DFT results

According to GGA-PBEsol, Sr2SiS4 in P21/m has a mean atomic volume of 23.7 Å³ per atom.